Computed values

When an In atom (with a share of the trapped electrons; neighbours O at 2.12, 2.14 and 2.19 Å; nearest metal Zn at 2.57 Å; 3.12 Å from the defect) at interstitial H (charge -1; as a hydroxyl; nearest metals Zn at 2.6 Å, In at 2.7 Å, Ga at 2.7 Å, Zn at 2.8 Å and Ga at 2.9 Å) in amorphous InGaZnO4 of low density (4.75 g/cm³) is calculated with LAK on r²SCAN geometries (remark: such values missed their lab check, which had only other elements; a learned potential made the glass; metals trap two of the electrons, and in HSE06 such forms are almost never as stable as charge +1; includes a lasting rearrangement of the glass), the quadrupole coupling C_Q of ¹¹⁵In is -404 MHz and the field-gradient asymmetry η is 0.61.
When Co on the Zn site in wurtzite ZnO [P63mc] (charge 0, spin 3/2, about C3v symmetry, nucleus: O with 4 Zn at 1.97 to 1.98 Å, 3.22 Å from the atom with the most spin) is calculated with r²SCAN on HSE06 geometries (remark: in a test radical the isotropic part was over 25% off the all-electron value), the isotropic ¹⁷O hyperfine coupling a is -0.15 MHz and the axial ¹⁷O hyperfine coupling b (A∥ = a + 2b) is -0.36 MHz.
We ran transition-state theory on HSE06-D3(BJ)//r²SCAN+rVV10 on methylsilane adsorbed on amorphous Si2N2O slab bearing NH2 (1.7 nm⁻²), OH (3.4 nm⁻²) and NH (3.4 nm⁻²) (1.18 nm² periodic slab model) (remark: not checked against measurements; one patch of a glass that a learned potential made; the slab has a lower form) and found that its Arrhenius activation energy of molecular desorption (250 °C) is 0.36 eV, its log10 of the rate constant of molecular desorption in s⁻¹ (150 °C) is 10.7, its log10 of the rate constant of molecular desorption in s⁻¹ (250 °C) is 11.6, its log10 of the rate constant of molecular desorption in s⁻¹ (350 °C) is 12.1 and its log10 of the rate constant of molecular desorption in s⁻¹ (450 °C) is 12.5.
We ran PBEsol on r²SCAN geometries on the superlattice intrinsic stacking fault on (111) in TiAl [P4/mmm] (fault vector 1/6[11-2], 3% tensile strain normal to the plane, including work against the constant stress) (remark: the same calculation in r2SCAN missed its lab check) and found that its fault energy is 175 mJ/m².
We ran r²SCAN + T-matrix and Boltzmann transport on As on the P site in cubic BP (uncharged defects at 1E20/cm3, 300 K, relaxation-time approx.) (remark: this method missed its lab check) and found that its phonon frequency (below which 50% of the heat is carried) is 3.6 THz and its phonon mean free path (below which 50% of the heat is carried) is 650 nm.
We ran HSE06 on Al on the Si site adjacent to a vacancy on the O sublattice in α-quartz SiO2 (charge 0, spin 1/2, about C1 symmetry, nucleus: Al with 3 O at 1.67 to 1.69 Å, part of the defect, 3.09 Å from the atom with the most spin) (remark: this charge is never the stable one) and found that its quadrupole coupling eQVzz/h of ²⁷Al is 26.5 MHz, its field-gradient asymmetry η is 0.15, its net spin on the atom (in its Voronoi cell) is 0.157 electrons, its net s spin on the atom (in its PAW sphere) is 0.007 electrons, its net p spin on the atom (in its PAW sphere) is 0.014 electrons and its net d spin on the atom (in its PAW sphere) is 0.010 electrons.
When a Cl atom (in ClGe; bonded to Ge) of reacted GeCl4 (split into ClGe (on Ru) and 3 × Cl (on Ru)) on uncovered (0001) face of ruthenium (adsorption density 0.99 nm⁻²) is calculated with r²SCAN on r²SCAN+rVV10 geometries (remark: other products may be lower; a charge-transfer final state, so the main line may lie higher), the Bader charge of Cl (with the core hole, counting its charge) is 0.04 e and the adsorbate's gain of Bader electrons with the core hole (which overstates the charge transfer) is 0.90.
When Mn on Ga's site at the antiphase boundary on (110) in GaSb [F-43m] (charge state -1) is calculated with HSE06 on r²SCAN geometries (remark: not checked against measurements), the segregation energy (on the site nearest the fault plane, negative if bound) is 0.410 eV and the segregation energy (on the lowest site near the fault, negative if bound) is -0.030 eV.
We ran r²SCAN on PtAl2 [Fm-3m] (fluorite structure, (001)[100] shear, other stress components relaxed) (remark: past the first instability in r2SCAN) and found that its lowest phonon frequency (over a small supercell's wavevectors without the translations, negative if imaginary, at 9.6% shear strain) is -1.17 THz.
When an F atom (bonded to 3 Hf of the surface) of reacted F2 (split into 2 × F (on Hf)) on pristine monoclinic HfO2(-111) (adsorption density 0.76 nm⁻²) is calculated with PBEsol ΔSCF on r²SCAN+rVV10 geometries (remark: its lab check passed, but had no case like this; other products may be lower), the core-level F 1s binding energy (from the vacuum level of the adsorbate-free surface, calibrated to one measured line) is 689.33 eV.
When the formation of RhH2Cl(CO) from RhCl(CO) and H2 by gas-phase oxidative addition is calculated with PW6B95-D3(BJ)//ωB97X-D3(BJ) (remark: the same calculation in ωB97M-V missed its lab check on transition metals' reaction enthalpies), the reaction enthalpy at 298 K is -106.6 kJ/mol.
When the transition state of the gas-phase ligand exchange Rh(MeCp)(chd) + AlH3 → RhH(chd) + AlH2(MeCp) (singlet path, step 1 of 2; chd: 1,3-cyclohexadiene) is calculated with ωB97X-D3(BJ), the Al-C distance (bond that the reaction forms) is 2.24 Å and the Al-C Mayer bond order (bond that the reaction forms) is 0.50.
We ran ωB97M-V/SMD//B3LYP-D4 with no outer waters on the aqueous conversion of [Cd(H3SiO4)(H2O)5]⁺ (octahedral, singlet, ligand bound by 1 O, protonated at O ×3) to [Cd(H3SiO4)(H2O)6]⁺ (pentagonal bipyramidal, singlet, ligand bound by 1 O, protonated at O ×3) (balanced by liquid water; ligand, in any protonation state: silicate) (remark: not checked against measurements) and found that its standard Gibbs energy change at 25 °C is 16.1 kJ/mol.
We ran scalar-relativistic r²SCAN on a pair of neutral H and S atoms in vacuum (different orbitals for different spins, lowest state found) and found that its expectation value of S² (0.6 Å apart) is 0.76, its expectation value of S² (0.7 Å apart) is 0.76, its expectation value of S² (0.8 Å apart) is 0.76, its expectation value of S² (0.9 Å apart) is 0.76, its expectation value of S² (1 Å apart) is 0.76 and its expectation value of S² (1.1 Å apart) is 0.76.
We ran r²SCAN+rVV10 on a 6-atom Ag cluster on Si(111), with one CH3 on each top Si atom (lowest form found, unreacted with the surface) (remark: this method missed its lab check) and found that its binding energy per atom against isolated adatoms (positive if bound) is 1.48 eV, its energy per atom relative to the bulk metal is 1.44 eV, its binding energy per atom against free atoms (positive if bound) is 1.73 eV, its energy to split into adsorbed clusters of 4 and 2 atoms is 2.33 eV and its energy to split into adsorbed clusters of 3 and 3 atoms is 3.31 eV.
When PF3(ads) on CoSi2(110), mixed Co–Si termination (periodic surface cell of 1.21 square nanometres) is calculated with rev-vdW-DF2 (remark: not checked against measurements; at best metastable in rev-vdW-DF2; a forced packing, past saturation), the mean adsorption energy per adsorbate (negative if bound) (6.6 per nm²) is -0.68 eV.
We ran transition-state theory with Eckart tunneling on r²SCAN-D4//ωB97X-D3(BJ) on the ligand-exchange pathway from In(CH3)3 + SiH2Cl2 to InH(CH3)2 + SiHCl2CH3 in the gas phase (remark: not checked against measurements) and found that its log10 of the rate constant in cm³ molecule⁻¹ s⁻¹ (100 °C, high-pressure limit) is -25.5, its log10 of the rate constant in cm³ molecule⁻¹ s⁻¹ (200 °C, high-pressure limit) is -23.4, its log10 of the rate constant in cm³ molecule⁻¹ s⁻¹ (300 °C, high-pressure limit) is -22.1 and its log10 of the rate constant in cm³ molecule⁻¹ s⁻¹ (400 °C, high-pressure limit) is -21.1.
When the transition state of the gas-phase reaction Si(CH3)3(N(CH3)2) + Si(OH)3(Si(OH)3) → Si(CH3)3(Si(OH)3) + Si(OH)3(N(CH3)2) (singlet path; second reactant: a molecular model of an oxygen vacancy, which is an Si-Si bond; surface modeled: silica) is calculated with ωB97X-D3(BJ), the Si-N distance (breaking bond) is 1.90 Å, the Si-N Mayer bond order (breaking bond) is 0.71, the Si-Si distance (breaking bond) is 3.13 Å, the Si-Si Mayer bond order (breaking bond) is 0.23, the Si-Si distance (forming bond) is 2.92 Å and the Si-Si Mayer bond order (forming bond) is 0.47.
We ran HSE06 on r²SCAN geometries on an In atom (with a share of the trapped electrons; neighbours O at 2.09, 2.20, 2.20 and 2.26 Å; nearest metal Zn at 2.61 Å; 4.48 Å from the defect) at interstitial H (charge -1; as a hydroxyl; nearest metals Zn at 2.4 Å, Zn at 2.4 Å, Zn at 2.6 Å, Ga at 2.7 Å and Ga at 2.8 Å) in amorphous 1:3:6 indium-gallium-zinc oxide (remark: such values missed their lab check, which had only other elements; a learned potential made the glass; metals trap two of the electrons, and in HSE06 such forms are almost never as stable as charge +1; includes a lasting rearrangement of the glass) and found that its quadrupole coupling C_Q of ¹¹⁵In is -255 MHz and its field-gradient asymmetry η is 0.72.
We ran transition-state theory on r²SCAN+rVV10 on the reaction Hf(NMe2)4 → C8H23HfN4* + H* (by C-H scission; Hf(NMe2)4 = tetrakis(dimethylamido)hafnium) at a full inhibitor layer of diethyl sulfide (bound by Et2S → C4H9S* + ½ H2; 2.7 per nm²) on bare Cu(111) (1.48 nm² cell, gas at 10 Pa) (remark: not checked against measurements; a product has no bond to the surface, and might desorb; the inhibitors move aside, over an unknown barrier; with estimated vibrations) and found that its log10 of the reverse rate constant in s⁻¹ (250 °C) is 10.5.
When SiC [P63mc] (4H, equibiaxial tensile strain in the (11-20) plane, out-of-plane stress relaxed) is calculated with r²SCAN, the biaxial modulus (at small strain) is 579 GPa.
When the CoSi (310) surface [P213] (outer planes as cut: Si/Si/Co/Si at depths of 0.0/0.2/0.3/0.6 Å) is calculated with rev-vdW-DF2 (remark: not checked against measurements), the surface energy (at mid-range chemical potentials) is 2.3 J/m², the surface energy (Si-poor limit) is 2.4 J/m² and the surface energy (Si-rich limit) is 2.2 J/m².
When T′-La2PdO4 [I4/mmm] (relaxed using the r2SCAN functional) is calculated with PBEsol (remark: it has a gap, or nearly one, in some functional, so may be no metal), the mean Fermi velocity is 3.68 ×10⁵ m/s.
We ran HSE06 on an interstitial O2 molecule in amorphous In-Ga-Zn oxide (In:Ga:Zn = 3:1:1) (remark: a learned potential made the glass; not checked against measurements, and a related check on crystals missed) and found that its standard deviation over sites beside voids of the effective correlation energy U is 0.33 eV.
We ran ωB97M-V/SMD//B3LYP-D4 on the third transition state in the aqueous cleavage of the Si-Si bond of SiH(OH)-Si on an edge of a ten-atom cage cut from silicon and capped with H, as on a (100) face (a cluster model of silicon) by F⁻ (3 further explicit waters, etchant at 1 mol/L, associative path; at this point: H transfer) and found that its intrinsic atomic orbital charge on the central Si is 1.29 e and its intrinsic atomic orbital charge on the leaving Si is -0.20 e.
We ran ωB97M-V//ωB97X-D3(BJ) on the gas-phase dissociation Mo(PMe3)⁺ → Mo⁺ + PMe3 (remark: not checked against measurements) and found that its dissociation energy at 0 K is 2.44 eV.
When F on N's site in wurtzite InN [P63mc] (charge +2, no free-carrier scattering, 1e20 defects/cm³, averaged over directions) is calculated with HSE06 (partly with r²SCAN force constants) + T-matrix and Boltzmann transport (remark: the same calculation in r2SCAN missed its lab check on dopants that give free carriers; the defect's scattering is probably a little low), the lattice thermal conductivity at 300 K (with only the defect's force-constant change) is 58.6 W/(m K).
We ran ωB97M-V//ωB97X-D3(BJ) on the reaction of WOCl4 with HCOOH to form WO(HCOO)Cl3 and HCl in the gas phase (remark: this method missed its lab check on transition metals' reaction enthalpies) and found that its reaction enthalpy at 298 K is -10.3 kJ/mol, its Gibbs energy of reaction at 100 °C and 1 bar is -1.7 kJ/mol, its Gibbs energy of reaction at 200 °C and 1 bar is 0.3 kJ/mol, its Gibbs energy of reaction at 300 °C and 1 bar is 2.2 kJ/mol and its Gibbs energy of reaction at 400 °C and 1 bar is 3.9 kJ/mol.
When a C atom (in C8H24N4Ta; bonded to 3 H and N, and to W of the surface) of reacted Ta(NMe2)5 (split into C8H24N4Ta (on W) and C2H6N (on W)) on uncovered (110) face of tungsten (adsorption density 0.88 nm⁻²) is calculated with PBEsol ΔSCF on r²SCAN+rVV10 geometries (remark: its lab check passed, but had no case like this; other products may be lower), the core-level C 1s binding energy (from the Fermi level, calibrated to one measured line) is 285.38 eV.
When the reactant complex of the gas-phase protolysis AlH(CH3)2 + N2H4 → AlH(NH2NH)(CH3) + CH4 (singlet) is calculated with ωB97X-D3(BJ), the entropy at 298 K and 1 bar relative to the separated reactants is -161.2 J/(mol K) and the total Hirshfeld charge on the first reactant's atoms is -0.29 e.
When a pair of neutral S and Pt atoms in vacuum (lowest state found, E_int/Vnn, with Vnn the nuclear repulsion energy) is calculated with scalar-relativistic r²SCAN (remark: not checked against measurements; lacks spin-orbit coupling, which matters here), the screening function (1.6 Å apart) is 0.000100, the screening function (1.8 Å apart) is -0.000359 and the screening function (2 Å apart) is -0.000526.
When the aqueous cleavage of the Ga-N bond of Ga(OH)2(H2O)-NHGa(OH)2(H2O) (a cluster model of GaN) by H2SO4 (3 further explicit waters, etchant at 1 mol/L, its parts already together, a path on which the metal first binds the new group) is calculated with ωB97M-V/SMD//B3LYP-D4 (remark: this method missed its lab check; the change with temperature is unreliable; the metal has fewer neighbors than in many solids, so may react far more easily than its film; the metal may hold too few waters; ωB97M-V's barriers on metals are below measured ones; forms with a further bridge, which can be much lower, were left out), the Gibbs energy barrier at 80 °C (largest rise from the reactants or any minimum reached first) is 64.3 kJ/mol, the log10 of the Eyring rate per bond in s⁻¹ (80 °C, 1 mol/L of preassociated etchant) is 3.4, the Gibbs energy barrier at 160 °C (largest rise from the reactants or any minimum reached first) is 63.6 kJ/mol and the log10 of the Eyring rate per bond in s⁻¹ (160 °C, 1 mol/L of preassociated etchant) is 5.3.